Computed values

- clean Ir(111), band of the twist of SiH2 bonded to three Ir (one mode per cell) at the reacting site before the step SiH3* → SiH2* + H* (earlier: SiH4 dissociates at its bond to H), cell area 1.0 nm²: r2SCAN+rVV10 (remark: not checked against measurements; one H had left the Si atom beforehand, which the equation doesn't show) IR intensity per cell from the dynamic dipole normal to the surface 0.6 km/mol
- hydroxylated α-Al2O3(0001), with 15.3 bridging OH per nm², band of the antisymmetric Si-O stretch of O bonded to two Al and Si (mixed with the rock of CH3 bonded to Si; one mode per cell) at the reacting site after the step O-H* + O-SiMe2(NMe2)* → (O)2SiMe2* + HNMe2 (earlier: SiMe2(NMe2)2 binds at O-H and loses NMe2 as HNMe2), 1.4 nm² cell: PBEsol (remark: not checked against measurements; the product may have lower forms) IR intensity per cell from the dynamic dipole normal to the surface 42 km/mol
- OH-terminated α-cristobalite SiO$_{2}$(101) with 4.9 single Si-OH groups per nm², band of the Si-O stretch of OH bonded to Hf and Si (one mode per cell) at the reacting site after the step O-HfCl3* + MeOH → O-HfCl2(OMe)* + HCl (earlier: HfCl4 binds at O-H and loses Cl as HCl), cell area 1.6 nm²: PBEsol (remark: not checked against measurements; the product may have lower forms) IR intensity per cell from the dynamic dipole normal to the surface 59 km/mol
- clean Ru(0001), band of the antisymmetric Si-C stretch of CH3 bonded to Ru and Si (one mode per cell) at the reacting site after the step SiHMe3 → SiMe3* + H*, cell area 1.0 nm²: r2SCAN+rVV10 (remark: not checked against measurements; the product may have lower forms) IR intensity per cell from the dynamic dipole normal to the surface 0.0 km/mol
- HfO$_{2}$($\bar{1}$11) (monoclinic, hydroxylated, terminal OH 2.3/nm², bridging OH 2.3/nm²), band of the antisymmetric Hf-O stretch of O bonded to C and two Hf (mixed with the symmetric Hf-O stretch of OH bonded to two Hf; one mode per cell) at the reacting site after the step O-H* + Hf(OMe)4 → O-Hf(OMe)3* + MeOH, cell area 1.3 nm²: r2SCAN+rVV10 (remark: not checked against measurements; the product may have lower forms; less sure, as it couples to atoms that were held) IR intensity per cell from the dynamic dipole normal to the surface 23 km/mol
- Si(110) covered with hydrogen except at the reacting site, band of the Si-H stretch of SiH bonded to Ge and two Si (one mode per cell) beside the reacting site before the step AsH3(g) → AsH2* + H* (at two bonded surface atoms (bare Ge and bare Ge)), cell area 1.3 nm²: PBEsol (remark: not checked against measurements; rough, from few k-points) sum of the two in-plane components of the infrared intensity per cell 77 km/mol
- (SH + H)/Ge(100)-(2×1) with one pair on every dimer and all pairs oriented alike along the row, band of the Ge-S stretch of S bonded to Ge and Hf (mixed with the Hf-S stretch of S bonded to Ge and Hf; one mode per cell) at the reacting site after the step S-H* + HfCl4 → S-HfCl3* + HCl, cell area 1.3 nm²: PBEsol (remark: not checked against measurements; the product may have lower forms) IR intensity per cell from the dynamic dipole normal to the surface 14 km/mol
- GaAs(100)-(2×2), ending in As-S pairs, band of the As-S stretch of S bonded to As and two Ga (one mode per cell), cell area 1.3 nm²: r2SCAN+rVV10 (remark: not checked against measurements) IR intensity per cell from the dynamic dipole normal to the surface 0.9 km/mol
- a-InGaZnO$_{4}$ (6.9 OH/nm²), band of the symmetric Sn-C stretch of CH3 bonded to Sn (one mode per cell) at the reacting site before the step O-SnMe3* + H2O → O-SnMe2(OH)* + CH4 (earlier: SnMe4 binds at O-H and loses Me as CH4), cell area 1.2 nm²: PBEsol (remark: not checked against measurements; one small patch, and a learned potential made the glass; rough, from few k-points) sum of the two in-plane components of the infrared intensity per cell 13 km/mol
- clean Pt(111), band of the symmetric Pt-O stretch of O bonded to three Pt (one mode per cell) at the reacting site after the step MoO2Cl2 → MoOCl2* + O*, cell area 1.1 nm²: r2SCAN+rVV10 (remark: not checked against measurements; the product may have lower forms) IR intensity per cell from the dynamic dipole normal to the surface 1.5 km/mol
- β-phase Si$_{3}$N$_{4}$ (0001) surface with areal densities of 6.0 NH$_{2}$/nm² and 6.0 NH/nm², band of the symmetric N-H stretch of weakly hydrogen-bonded NH2 bonded to Si (3 modes per cell) at the reacting site before the step N-H* + Mo(NtBu)2(NMe2)2 → N-Mo(NtBu)2(NMe2)* + HNMe2, cell area 1.5 nm²: r2SCAN+rVV10 (remark: not checked against measurements) IR intensity per cell from the dynamic dipole normal to the surface 0.0 km/mol
- bare Mo(110), band of the C-H stretch of CH bonded to two C and two Mo (the lower in wavenumber of 2 such; one mode per cell) at the reacting site after the step C5H5* → C5H4* + H* (earlier: Cp is adsorbed alone), 1.1 nm² cell: rev-vdW-DF2 (remark: not checked against measurements; the product may have lower forms) IR intensity per cell from the dynamic dipole normal to the surface 0.1 km/mol
- W(110) with O occupying threefold hollows at half-monolayer coverage, (2×1), band of the antisymmetric W-O stretch of O bonded to three W (the higher in wavenumber of 2 such; 8 modes per cell), cell area 1.1 nm²: r2SCAN+rVV10 (remark: not checked against measurements) IR intensity per cell from the dynamic dipole normal to the surface 0.7 km/mol